Computed values

Crystal & Symmetry & Functional & Result \\
\hline
rhombohedral ordered Sr$_{0.5}$Ca$_{0.5}$Se$_{0.5}$S$_{0.5}$ & R3m & r2SCAN+rVV10 & effective mass of holes in the a–b plane 0.78 mₑ; hole effective mass along c 1.0 mₑ \\
monoclinic TiLiRbS$_{3}$ & C2/c & DFT-r2SCAN & hole mass 18° off [101] 0.46 mₑ; hole mass 16° off [10−1] 1.1 mₑ; m*$_{h}$,b 17 mₑ \\